According to DFT (r2SCAN), Ti on a grain-boundary Sc site in L12 Al$_{3}$Sc (Σ11 symmetric tilt, plane (113), axis [1-10]) (one segregated atom for every 1.11 nm² of boundary) (remark: not checked against measurements) has a segregation energy from a substitutional site in bulk Al3Sc (negative if bound) (most stable site) of -0.18 eV.
According to RPBE, Ti substituting for Al at the coincidence interface of Al3Sc(111) with O-terminated α-quartz SiO2(0001) (one solute atom per 0.87 nm², matched at 3:4 surface cells, rotated by 30°, SiO2 strained by 1.7% and 1.7%) (remark: not checked against measurements; an idealized interface, with no sites tried inside the SiO2; the partner has distorted; a lower structure may exist) has a segregation energy from a substitutional site in bulk Al3Sc (negative if bound) (most stable site) of -0.41 eV.
According to RPBE+D4, S substituting for Al at the coincidence interface of Al3Sc(111) with two sheets of graphene (solute density one per 0.87 nm², 3:16 coincidence cell, 30° rotation, graphene strained by 1.8% and 1.8%) (remark: not checked against measurements; an idealized interface, with no sites tried inside the graphene) has a segregation energy from a substitutional site in bulk Al3Sc (negative if bound) (most stable site) of -1.66 eV.
At the DFT (PBEsol) level, P occupying Sc sites at the coincidence-lattice interface of Al$_{3}$Sc(111) against Ti-terminated TiN(111) (A = 0.87 nm² per solute, coincidence lattice of 1:4 surface meshes, azimuthal rotation 0°, TiN strained by -3.4% and -3.4%) (remark: not checked against measurements; an idealized interface, with no sites tried inside the TiN) shows a segregation energy from a substitutional site in bulk Al3Sc (negative if bound) (most stable site) of -2.06 eV.
According to DFT (r2SCAN), Al-site Cl at the commensurate Al$_{3}$Sc(111)/TaN(0001) heterointerface, with TaN in the WC structure type and N-terminated (solute replacing the most open Al atom, one per 0.87 nm², 1:4 surface-cell coincidence, 0° rotation, strain on TaN -1.6% and -1.6%) (remark: not checked against measurements; an idealized interface, with no sites tried inside the TaN) has a segregation energy from a substitutional site in bulk Al3Sc (negative if bound) of -0.49 eV.
According to RPBE, P_Al at the Al$_{3}$Sc(111)//Ru(0001) CSL interface (areal solute density 1/0.87 nm⁻², commensurate 3:13 surface cells, θ = 16.1°, ε(Ru) = 2.7%, 2.7%) (remark: not checked against measurements; an idealized interface, with no sites tried inside the Ru) has a segregation energy from a substitutional site in bulk Al3Sc (negative if bound) (most stable site) of -0.76 eV.
According to DFT (r2SCAN), Cl substituting for Al at the coincidence interface of Al3Sc(111) with Ti(0001) (substituting for Al 3.6 Å from the interface plane, one solute atom per 0.87 nm², matched at 1:4 surface cells, rotated by 0°, Ti strained by -1.6% and -1.6%) (remark: not checked against measurements; an idealized interface, with no sites tried inside the Ti) has a segregation energy from a substitutional site in bulk Al3Sc (negative if bound) of -0.15 eV.
At the DFT (r2SCAN) level, Al substituting for Sc at the coincidence interface of Al3Sc(111) with Si-terminated 3C-SiC(111) (substituting on the most open Sc site, one antisite atom per 1.16 nm², matched at 4:13 surface cells, rotated by 13.9°, SiC strained by 4.1% and 4.1%) (remark: not checked against measurements; an idealized interface, with no sites tried inside the SiC) shows a segregation energy from a substitutional site in bulk Al3Sc (negative if bound) of -0.42 eV.